Calculated properties

| Formula | Symmetry | System | Theory | Result |
|---|---|---|---|---|
| tetragonal Mn3Al | I4/mmm | +2% (001) biaxial strain, out-of-plane dimension fixed | PBE | N(E) within ~0.2 eV of E_F 0.931 states/eV per atom; mean Fermi velocity ⟨v_F⟩ 2.577 10⁵ m/s; spin polarization ratio near the Fermi energy -50.98 %; highest spin magnetic moment among all atomic sites 2.677 Bohr magnetons |
| trigonal SrZn2CO | P3m1 | - | SevenNet-l3i5 (machine-learned potential) | lowest q = 0 optical phonon frequency ν_opt (minus sign if imaginary) 18.20 1/cm |